Calculated properties

Compound; Space group; Case; Theory; Remark; Result
hydroxylated monoclinic HfO2(001), with 7.6 bridging OH per nm²; -; "surface O atom (bonded to 2 Hf, and to Hf of the adsorbate; 0.8 Å below the adsorbate-free surface's top heavy atom; one of 2 alike) beside the adsorbed product of the step O-HfCl3* + H2O → O-HfCl2(OH)* + HCl (earlier: HfCl4 binds at O-H and loses Cl as HCl), coverage 0.95 per nm²"; r2SCAN on r2SCAN+rVV10 geometries; the product may have lower forms; "ground-state Bader charge of O -1.30 e; Bader charge of O with the core hole (hole charge included) -0.79 e; highest minus lowest initial-state O 1s core-level shift (CLS) among like atoms 0.23 eV"
Mo(110), with half a layer of O in threefold hollows (2×1); -; "O atom (in C4H10O3P; bonded to P, and to Mo of the surface; accepting an H bond from O) of reacted BuPO3H2 (split into C4H10O3P (on Mo) and H (on O)), coverage 0.55 per nm²"; r2SCAN on r2SCAN+rVV10 geometries; other products may be lower; "ground-state Bader charge of O -1.47 e; Bader charge of O with the core hole (hole charge included) -0.88 e; adsorbate Bader electron gain in the core-hole state (overstates charge transfer) 0.34"
α-cristobalite SiO2(101) surface with 4.9 single silanol groups per nm²; -; "surface O atom (bonded to H and Si, and to W of the adsorbate; donating an H bond to O; 0.1 Å below the adsorbate-free surface's top heavy atom) beside the adsorbed product of the step O-WCl3(OH)* + H2O → O-WCl2(OH)2* + HCl (earlier: WCl5 binds at O-H and loses Cl as HCl, then H2O replaces the grafted group's Cl with OH, releasing HCl), surface concentration Γ = 0.61 nm⁻²"; r2SCAN on r2SCAN+rVV10 geometries; the product may have lower forms; "ground-state Bader charge of O -1.46 e; Bader charge of O with the core hole (hole charge included) -0.90 e"
HfZrO4; Pc; Sc on Hf's site next to a vacancy of O, polar orthorhombic phase, Hf and Zr in alternate (001) planes, charge +1, on the O site with 2 Hf at 2.04 to 2.13 Å and 1 Zr at 2.17 Å, atom: O with 1 Hf at 2.05 Å, 1 Sc at 2.13 Å and 1 Zr at 2.18 Å, 2.1 Å from the defect; r2SCAN; -; "ground-state Bader charge of O -1.35 e; Δq_Bader(O) relative to the pristine bulk -0.03 e"
cubic Y2O3; Ia-3; Bi-for-Y substitution (Bi_{Y}), Y site (6 × O, 2.25–2.33 Å), q = -2; r2SCAN; -; "q_Bader(O) for one atom 2.2 Å from the defect center -1.40 e; q_Bader(O) for one atom 2.3 Å from the defect center -1.40 e; q_Bader(O) for one atom 2.5 Å from the defect center -1.42 e; q_Bader(O) for one atom 2.7 Å from the defect center -1.44 e; q_Bader(O) for one atom 3.1 Å from the defect center -1.44 e; q_Bader(O) for one atom 3.4 Å from the defect center -1.43 e"
hydroxyl-covered (0001) face of alpha-Al2O3 bearing 15.3 bridged OH groups per square nanometre; -; "surface O atom (bonded to H and 2 Al, and to Al of the adsorbate; donating 2 H bonds to O; 0.2 Å above the adsorbate-free surface's top heavy atom) beside intact adsorbed Al(iBu)3, surface concentration Γ = 0.73 nm⁻²"; r2SCAN on r2SCAN+rVV10 geometries; -; "ground-state Bader charge of O -1.56 e; Bader charge of O with the core hole (hole charge included) -0.97 e"
hydroxylated hexagonal La2O3(0001), with 10.0 OH per nm²; -; "surface O atom (bonded to 2 La, and to Zr of the adsorbate; 0.2 Å below the adsorbate-free surface's top heavy atom) beside the adsorbed product of the step O-Zr(NMe2)3* + H2O → O-Zr(NMe2)2(OH)* + HNMe2 (earlier: Zr(NMe2)4 binds at O-H and loses NMe2 as HNMe2), coverage 0.83 per nm²"; r2SCAN on r2SCAN+rVV10 geometries; "one of several forms of this termination; the surface is metastable, as it has a lower form; the product may have lower forms; a little less sure, as it converged slowly"; Bader charge of O with the core hole (hole charge included) -0.81 e
monoclinic ZrO2; P2_1/c; Ga–C complex (Ga_{Zr}–C_{O}), O site (3 × Zr, 2.05–2.16 Å), q = +3; r2SCAN; -; "avg. Bader charge (2 O sites, 1.9 Å from defect center) -1.31 e; q_Bader(O) for one atom 2.1 Å from the defect center -1.37 e; q_Bader(O) for one atom 2.4 Å from the defect center -1.34 e; q_Bader(O) for one atom 2.8 Å from the defect center -1.36 e; q_Bader(O) for one atom 2.9 Å from the defect center -1.33 e; q_Bader(Zr) for one atom 3.0 Å from the defect center 2.60 e"